Ag1 S2 Y1 (R-3m) was studied in PBE, where its electron band mass equals 1.16 m0.